{"compound": "CuCrO4", "space_group": "Cmcm", "method": "a test of r²SCAN+U's magnetic order (no splitting calculated)", "mean altermagnetic spin-splitting energy calculated with the HSE06 hybrid functional [eV]": 0.000}
{"compound": "LiO3Ru", "space_group": "R3c", "method": "HSE", "mean altermagnetic spin-splitting energy calculated with the HSE06 hybrid functional [eV]": 0.085}
{"compound": "GdFeO3-type lanthanum vanadite", "method": "HSE", "mean altermagnetic spin-splitting energy calculated with the HSE06 hybrid functional [eV]": 0.010}
{"compound": "Cu2La2O5", "space_group": "Cc", "method": "HSE", "mean altermagnetic spin-splitting energy calculated with the HSE06 hybrid functional [eV]": 0.031}
{"compound": "CoF6Pd2", "space_group": "P42/mnm", "method": "HSE", "mean altermagnetic spin-splitting energy calculated with the HSE06 hybrid functional [eV]": 0.047}
{"compound": "Al2O4V", "space_group": "P4122", "method": "HSE", "mean altermagnetic spin-splitting energy calculated with the HSE06 hybrid functional [eV]": 0.014}
{"compound": "CsS2V", "space_group": "I4122", "method": "a test of r²SCAN+rVV10's magnetic order (no splitting calculated)", "remark": "not an altermagnet, but too close in energy to one to be ranked", "mean altermagnetic spin-splitting energy calculated with the HSE06 hybrid functional [eV]": 0.000}
{"compound": "chromium orthovanadate-III", "method": "a study of an altermagnet's splitting in HSE06 (with r²SCAN+U's k-mesh correction)", "remark": "from a coarse k-mesh", "mean altermagnetic spin-splitting energy calculated with the HSE06 hybrid functional [eV]": 0.025}
{"compound": "CuHgO2", "space_group": "I41/a", "method": "HSE", "mean altermagnetic spin-splitting energy calculated with the HSE06 hybrid functional [eV]": 0.079}
{"compound": "BaCuSi2O6", "space_group": "I41/acd", "method": "a study of an altermagnet's splitting in HSE06 (with r²SCAN's k-mesh correction)", "remark": "from a coarse k-mesh", "mean altermagnetic spin-splitting energy calculated with the HSE06 hybrid functional [eV]": 0.008}
{"compound": "Ti2IrO6", "space_group": "P21/c", "method": "HSE", "mean altermagnetic spin-splitting energy calculated with the HSE06 hybrid functional [eV]": 0.141}
{"compound": "Ni2O12Te3Y2", "space_group": "C2/m", "method": "HSE", "mean altermagnetic spin-splitting energy calculated with the HSE06 hybrid functional [eV]": 0.009}
{"compound": "ordered MnSe0.5S0.5", "space_group": "P-6m2", "method": "HSE", "mean altermagnetic spin-splitting energy calculated with the HSE06 hybrid functional [eV]": 0.264}
{"compound": "O28Ta5Y11", "space_group": "C2/m", "method": "a test of r²SCAN's magnetic order (no splitting calculated)", "remark": "not an altermagnet", "mean altermagnetic spin-splitting energy calculated with the HSE06 hybrid functional [eV]": 0.000}
{"compound": "Cr2PdRb2Te4", "space_group": "Fddd", "method": "a test of r²SCAN+rVV10's magnetic order (no splitting calculated)", "remark": "not an altermagnet", "mean altermagnetic spin-splitting energy calculated with the HSE06 hybrid functional [eV]": 0.000}
{"compound": "GeMnO4", "space_group": "I41md", "method": "a study of an altermagnet's splitting in HSE06 (with r²SCAN's k-mesh correction)", "remark": "from a coarse k-mesh", "mean altermagnetic spin-splitting energy calculated with the HSE06 hybrid functional [eV]": 0.051}